Calculations on nitrogen at the (20-21)[1-210] symmetric tilt grain boundary in hcp ruthenium (1 solute atom per 0.72 nm²) with DFT-r2SCAN (remark: this method missed its lab check) yield a min E_seg vs. interstitial solute in bulk Ru (E_seg < 0: segregation favored) of -1.26 eV. Calculations on a regular C-C bond with added F near the interface of SiO2 on the polar faces of 4H-SiC (model 4) (4H-SiC(0001) Si-face/SiO2, interface no. 1, 1.1 Å on the semiconductor side) with DFT-r2SCAN (remark: one site in one model; the passivant doesn't stay bonded at the defect; the defect moves or rebonds away from this site; not checked against measurements) yield a binding energy (positive if bound) relative to interstitial F 7.2 Å into the 4H-SiC (Fermi level at the VBM of 4H-SiC) of 3.31 eV. Calculations on the point defect O_i in C-type Y2O3 (charge -1, spin 1/2, about C1 symmetry, nucleus: Y with 7 O at 2.29 to 2.40 Å, 2.36 Å from the atom with the most spin) with r2SCAN on HSE06 geometries (remark: this charge is never the stable one; the isotropic part lacks core polarization) yield an A_iso(⁸⁹Y) of 3.34 MHz and an A_dip(⁸⁹Y) (A∥ = A_iso + 2A_dip) of -0.34 MHz. Calculations on a surface W atom (bonded to 2 H and 10 W, and to C of the adsorbate; level with the adsorbate-free surface's top heavy atom) beside reacted Hf(NMe2)4 (split into C8H23HfN4 (on W) and H (on W)) on clean W(110) surface (θ = 0.88 nm⁻²) with r2SCAN+rVV10 (remark: other products may be lower) yield a minimum bond distance r_min(W–H) of 2.04 Å, a max. W-H bond distance of 2.14 Å, a lower end of the W–W bond-length range of 2.70 Å, a largest bond length d(W–W) of 3.15 Å and a bond length between surface W and adsorbate C of 2.44 Å. Calculations on the reaction Zr* + 4 F* + HNMe2(g) → ZrF3(NMe2)(g) + HF(g) at the added Zr atom (originally bonded to 6 F) on β-ZrF4(100) with one added ZrF4 unit (1.54 nm² cell) with rev-vdW-DF2//r2SCAN+rVV10 (remark: r2SCAN+rVV10 missed its lab check on which materials etch) yield a ΔE_overall per atom removed of 2.42 eV. With transition-state theory on r2SCAN+rVV10, we obtain for the reaction [C4H9S]* + MoO2Cl2 → Cl* + [C4H9S]MoO2Cl at a full inhibitor layer of butanethiol (bound by BuSH → C4H9S* + ½ H2; 6.1 per nm²), less one molecule per cell, on clean Cu(111) surface (cell footprint 1.48 nm², gas pressure set to 10 Pa) (remark: not checked against measurements; from a constrained structure, not a true saddle; the top may be a constrained point on the way into the layer; with estimated vibrations) a log10 of the net turnover frequency in s⁻¹ at 250 °C, neglecting competing reactions of 1.0, a log10 of the net turnover frequency in s⁻¹ at 400 °C, neglecting competing reactions of 2.0 and a log10 of the net turnover frequency in s⁻¹ at 550 °C, neglecting competing reactions of 2.5. With RPBE//r2SCAN+rVV10, we obtain for the reaction CH3* + H* → CH4(g) (recombinative desorption) at two bonded surface atoms (Ga-CH3 and P-H) on otherwise clean In0.5Ga0.5P(110) (1.36 nm² cell) (remark: not checked against measurements; one random arrangement of the alloy) a reaction energy ΔE_r to the isolated products of -0.42 eV, a surface reaction energy excluding product desorption of -0.26 eV and an E_des of the gaseous product of -0.16 eV. With DFT-HSE06, we obtain for the point defect Ag_Ti in rutile (TiO2) a FWHM at room temperature of the luminescence from hole capture by a centre of charge -3 of 0.60 eV. With r2SCAN+rVV10, we obtain for the etch step (*Ge)(*Si)SiH2 + H(g) → (*Ge)SiH3 + *Si• (H• breaking the Si-Si back bond; once the site has reacted with 1 H2) on H-terminated Si0.5Ge0.5(100)-(2×1) with one H per dimer atom (at a site with one Si that starts bonded to H at 1.49, H at 1.49, Si at 2.35 and Ge at 2.39 Å, whose 2.35 Å bond breaks, 1.22 nm² cell) (remark: this method missed its lab check on barriers; for an etchant aimed at that atom, though a free one may go elsewhere; no saddle was found; one random arrangement of the alloy; semilocal DFT tends to lower or remove radicals' barriers) a barrier height above the first point on the reaction path of 0.00 eV. Calculations on the point defect Bi_Ga in ordered Ga0.125Al0.875N (space group Cm, #8) (alloy with an ordered atomic arrangement) with DFT-HSE06 yield a most positive stable charge of 2 e. Calculations on the point defect N_i in monoclinic ZrO2 (space group P2_1/c, #14) (charge -2, spin 1/2, about C1 symmetry, nucleus: Zr with 7 O at 2.08 to 2.40 Å and 1 N at 2.12 Å, 2.12 Å from the atom with the most spin) with r2SCAN on HSE06 geometries (remark: this charge is never the stable one; the isotropic part is numerically unsure by about 3 MHz; the isotropic part lacks core polarization; in a test radical the isotropic part was over 25% off the all-electron value) yield an isotropic ⁹¹Zr HFCC of 13.7 MHz. Calculations on the reaction SnH2* → Sn* + H2(g) (elimination from an adsorbed fragment; the group's H leaves with one of its own H atoms) bridging neighbouring atoms of two dimers in one row (Si and Si) on otherwise bare Si(001)-(2×1) (periodic surface cell, 2.36 nm²) with RPBE//r2SCAN+rVV10 (remark: not checked against measurements; a state with two lone dangling bonds may have a lower, spin-polarized form) yield a reaction energy ΔE_r to the isolated products of -0.18 eV, a surface reaction energy excluding product desorption of -0.15 eV and an E_des of the gaseous product of -0.03 eV. With HSE06 on r2SCAN+rVV10 geometries, we obtain for a 5-layer stack of WS2 in AbA BcB CbC BcB CaC stacking (site letters run upward through the stack, cations lowercase and anions uppercase) (remark: not checked against measurements) a VBM at Γ relative to the vacuum level above of -5.581 eV, a layer-projected weight of the valence band maximum (VBM) on layer 1 from the bottom of 4 %, a layer-projected weight of the valence band maximum (VBM) on layer 2 from the bottom of 23 %, a layer-projected weight of the valence band maximum (VBM) on layer 3 from the bottom of 36 %, a layer-projected weight of the valence band maximum (VBM) on layer 4 from the bottom of 29 % and a layer-projected weight of the valence band maximum (VBM) on layer 5 from the bottom of 8 %. With transition-state theory on optB88-vdW//r2SCAN+rVV10, we obtain for the reaction O-H* + Ru(EtCp)(NC4H4) → O-Ru(NC4H4)* + EtCpH (Ru(EtCp)(NC4H4) = (ethylcyclopentadienyl)(pyrrolyl)ruthenium) on a-HfO2 with a surface OH coverage of 6.7 per nm² (cell footprint 1.19 nm², gas pressure set to 10 Pa) (remark: r2SCAN+rVV10 missed its lab check on sticking probabilities; one patch of a glass that a learned potential made; with estimated vibrations) a log10 of the net turnover frequency in s⁻¹ at 150 °C, neglecting competing reactions of -14.0, a log10 of the net turnover frequency in s⁻¹ at 250 °C, neglecting competing reactions of -8.7, a log10 of the net turnover frequency in s⁻¹ at 350 °C, neglecting competing reactions of -5.5 and a log10 of the net turnover frequency in s⁻¹ at 450 °C, neglecting competing reactions of -4.6. Calculations on a C atom (in C2H6N; bonded to 3 H and N; one of 2 alike) of the adsorbed product of the step HfCp(NMe2)3 → Hf(C5H5)(NMe2)2* + NMe2* on bare TiN(100) surface (θ = 0.86 nm⁻²) with r2SCAN ΔSCF on r2SCAN+rVV10 geometries (remark: not checked against measurements; the program warned about the relaxation's electronic state; the product may have lower forms; the hole is probably overscreened in this small cell) yield a shift in carbon 1s binding energy from that of carbon bonded to 3 H and N in cyclopentadienyltris(dimethylamido)hafnium vapour, on adding the work function of the surface without the adsorbate of -1.81 eV and a final-state (screening) part of the C 1s shift (relative to C bonded to 3 H and N in gaseous HfCp(NMe2)3, after adding the adsorbate-free surface's work function) of -1.80 eV. With DFT (LDA), we obtain for the tetragonal P42/nmc phase of Hf0.5Zr0.5O2 with La (3.12% of cation sites) and Y (3.12% of cation sites), charge-balanced by vacancies on 1.56% of the O sublattice (stress-free, Hf15Zr15LaYO63 SQS supercell, one configuration) (remark: not checked against measurements; the cell is held, and may deform if free) a mean electronic dielectric constant of 5.34.